Crystal & Case & Theory & Result \\
\hline
wurtzite ZnO with Li on 8.33% of the cation sites and Ga on 8.33% of the cation sites & stress-free, one quasi-random Zn40Li4Ga4O48 cell & r2SCAN+rVV10 & mean Born effective charge of Zn (perpendicular to c) 2.07 e; mean Born effective charge of Zn (along c) 2.10 e; mean Born effective charge of Li (perpendicular to c) 1.03 e; mean Born effective charge of Li (along c) 1.08 e; mean Born effective charge of Ga (perpendicular to c) 2.80 e; mean Born effective charge of Ga (along c) 2.77 e \\
wurtzite ZnS & stress-free & r2SCAN+rVV10 & mean Born effective charge of Zn (perpendicular to c) 1.92 e; mean Born effective charge of Zn (along c) 2.02 e; mean Born effective charge of S (perpendicular to c) -1.92 e; mean Born effective charge of S (along c) -2.02 e \\
wurtzite Zn0.67Mg0.33O doped with Al (4.17% of cation sites), charge-compensated by cation vacancies (2.08% of cation sites) & fully relaxed Zn29Mg16Al2O48 supercell, one special quasi-random structure & r2SCAN+rVV10 & mean Born effective charge of Zn (perpendicular to c) 2.00 e; mean Born effective charge of Zn (along c) 2.05 e; mean Born effective charge of Mg (perpendicular to c) 1.89 e; mean Born effective charge of Mg (along c) 1.96 e; mean Born effective charge of Al (perpendicular to c) 2.63 e; mean Born effective charge of Al (along c) 2.64 e \\
Cd-substituted wurtzite ZnO (25% cation-site substitution) & (0001)-oriented film at +2% biaxial strain, single Zn36Cd12O48 special quasirandom structure & r2SCAN+rVV10 & mean Born effective charge of Zn (perpendicular to c) 2.17 e; mean Born effective charge of Zn (along c) 2.14 e; mean Born effective charge of Cd (perpendicular to c) 2.24 e; mean Born effective charge of Cd (along c) 2.27 e; mean Born effective charge of O (perpendicular to c) -2.19 e; mean Born effective charge of O (along c) -2.17 e \\
w-ZnO & (0001)-oriented film, -3% biaxial strain & r2SCAN+rVV10 & mean Born effective charge of Zn (perpendicular to c) 2.04 e; mean Born effective charge of Zn (along c) 2.18 e; mean Born effective charge of O (perpendicular to c) -2.04 e; mean Born effective charge of O (along c) -2.18 e \\
Be-substituted wurtzite ZnO (25% cation-site substitution) & (0001)-oriented film at -3% biaxial strain, single Zn36Be12O48 special quasirandom structure & r2SCAN+rVV10 & mean Born effective charge of Zn (perpendicular to c) 2.00 e; mean Born effective charge of Zn (along c) 2.12 e; mean Born effective charge of Be (perpendicular to c) 1.92 e; mean Born effective charge of Be (along c) 1.93 e; mean Born effective charge of O (perpendicular to c) -1.98 e; mean Born effective charge of O (along c) -2.08 e \\
vacancy-compensated Li-doped wurtzite ZnO (Li on 8.33% of cation sites, vacancies on 4.17% of O sites) & fully relaxed Zn44Li4O46 supercell, one special quasi-random structure & r2SCAN+rVV10 & mean Born effective charge of Zn (perpendicular to c) 2.01 e; mean Born effective charge of Zn (along c) 2.14 e; mean Born effective charge of Li (perpendicular to c) 1.05 e; mean Born effective charge of Li (along c) 0.94 e; mean Born effective charge of O (perpendicular to c) -2.01 e; mean Born effective charge of O (along c) -2.12 e \\
Be-substituted wurtzite Zn0.67Mg0.33O (16.7% cation-site substitution) & fully relaxed Zn24Mg16Be8O48 supercell, one special quasi-random structure & r2SCAN+rVV10 & mean Born effective charge of Zn (perpendicular to c) 1.98 e; mean Born effective charge of Zn (along c) 2.05 e; mean Born effective charge of Mg (perpendicular to c) 1.89 e; mean Born effective charge of Mg (along c) 1.97 e; mean Born effective charge of Be (perpendicular to c) 1.92 e; mean Born effective charge of Be (along c) 1.93 e \\
wurtzite ZnO with Hf on 4.17% of the cation sites and compensating vacancies on 4.17% of the cation sites & stress-free, one quasi-random Zn44Hf2O48 cell & r2SCAN+rVV10 & mean Born effective charge of Zn (perpendicular to c) 2.08 e; mean Born effective charge of Zn (along c) 2.13 e; mean Born effective charge of Hf (perpendicular to c) 3.86 e; mean Born effective charge of Hf (along c) 4.51 e; mean Born effective charge of O (perpendicular to c) -2.07 e; mean Born effective charge of O (along c) -2.14 e \\
wurtzite ZnO with Cd on 25% of the cation sites & stress-free, one quasi-random Zn36Cd12O48 cell & r2SCAN+rVV10 & mean Born effective charge of Zn (perpendicular to c) 2.14 e; mean Born effective charge of Zn (along c) 2.16 e; mean Born effective charge of Cd (perpendicular to c) 2.23 e; mean Born effective charge of Cd (along c) 2.28 e; mean Born effective charge of O (perpendicular to c) -2.16 e; mean Born effective charge of O (along c) -2.19 e \\
Sr-substituted wurtzite ZnO (16.7% cation-site substitution) & fully relaxed Zn40Sr8O48 supercell, one special quasi-random structure & r2SCAN+rVV10 & mean Born effective charge of Zn (perpendicular to c) 2.06 e; mean Born effective charge of Zn (along c) 2.08 e; mean Born effective charge of Sr (perpendicular to c) 2.39 e; mean Born effective charge of Sr (along c) 2.47 e; mean Born effective charge of O (perpendicular to c) -2.12 e; mean Born effective charge of O (along c) -2.15 e \\
Hf0.5Zr0.5O2:Zn (6.25 cat%) in the monoclinic P21/c phase with compensating V_O on 3.12% of sites & fully relaxed Hf15Zr15Zn2O62 supercell, one special quasi-random structure & r2SCAN+rVV10 & mean Born effective charge of Zn 2.42 e; mean Born effective charge of Hf 5.13 e; mean Born effective charge of Zr 5.19 e; mean Born effective charge of O -2.57 e \\